* V4NiAuC2 (space group P-6m2, #187): r2SCAN Au-site V_zz -17.0 ×10²¹ V/m², asymmetry parameter η of the Au EFG tensor 0.00
* InTa6Cl18 (space group R-3, #148): r2SCAN electron DOS effective mass 12 m_0, N_c at 300 K 1.1e+21 cm^-3, m*_DOS,h 10 m_0, effective density of states for holes at T = 300 K 8e+20 cm^-3
* rock-salt BaO (space group Fm-3m), interstitial Ba, in the growth that favours it most: r2SCAN with HSE06 band edges (remark: further charges may be stable) defect formation energy of the +2 charge state for E_F at the valence band edge -1.45 eV, defect formation energy of the +1 charge state for E_F at the valence band edge 1.86 eV, defect formation energy of the 0 charge state for E_F at the valence band edge 5.18 eV
* Tl3SbS3 (space group R3m): r2SCAN+rVV10 square root of the per-axis mean-square displacement (MSD) of Tl at 0 K 0.047 Å, square root of the per-axis mean-square displacement (MSD) of Sb at 0 K 0.043 Å, square root of the per-axis mean-square displacement (MSD) of S at 0 K 0.063 Å
* SrCa3Cu2O6 (space group Cm, #8): r2SCAN shifted to the HSE06 gap Abbe number 11
* MnNi12Ge3 (space group P4/mmm, #123): r2SCAN with spin–orbit coupling magnetic anisotropy constant K 0.066 MJ/m³, MCA energy 0.012 meV per magnetic atom, μ₀H_K 0.34 T, magnetic hardness parameter √(K/(μ₀M_s²)) 0.59, theoretical maximum energy product 47 kJ/m³
* Ti3Co2Ag (space group P4/mmm, #123): r2SCAN with spin–orbit coupling m_L(Ag) with spins along the a direction -0.003 Bohr magnetons
* Y3RhAu2In3 (space group P-62m, #189): r2SCAN abs(C_Q) for Au 362 MHz, highest-frequency Au NQR line 181 MHz
* Cs8I3Br4 (space group C2/m, #12): r2SCAN+rVV10 m_h* (2° from c*) 3.2 m_0, hole effective mass perpendicular to that direction 2.9 m_0
* triple perovskite LiBa3Os2O9, 189Os Mössbauer spectrum: r2SCAN Os Mössbauer quadrupole coupling constant e²qQ -3.28 mm/s, Os-site V_zz -4.60 ×10²¹ V/m², asymmetry parameter η of the Os EFG tensor 0.00
* Ni2AuZn3 (space group P4/mmm, #123), 197Au Mössbauer spectrum: r2SCAN gold quadrupole splitting Δ 1.57 mm/s, Au-site V_zz 14.8 ×10²¹ V/m², asymmetry parameter η of the Au EFG tensor 0.00
* Y3AlVS7 (space group P63, #173): r2SCAN paramagnetic Curie temperature θ_p -297 K, lowest magnon propagation speed 0.79 km s⁻¹
* orthorhombic indium orthovanadate, O-site vacancy (v_{O}), Wyckoff site 8f, x = 0, y = 0.25, z = 0.05, optimal growth conditions for forming this defect: r2SCAN with HSE06 band edges defect formation enthalpy with the Fermi energy at midgap 1.51 eV
* Zr3Co8Ga (space group R3m, #160): r2SCAN with spin–orbit coupling magnetic anisotropy constant K 0.13 MJ/m³, MCA energy 0.016 meV per magnetic atom, μ₀H_K 0.49 T, magnetic hardness parameter √(K/(μ₀M_s²)) 0.61
* Cr4GaGeC2 (space group P-6m2, #187): r2SCAN paramagnetic Curie temperature θ_p 349 K
* Nb5Ru6Au (space group Immm): r2SCAN Au-site V_zz -6.20 ×10²¹ V/m², asymmetry parameter η of the Au EFG tensor 0.89, abs(C_Q) for Au 81.9 MHz, highest-frequency Au NQR line 46.1 MHz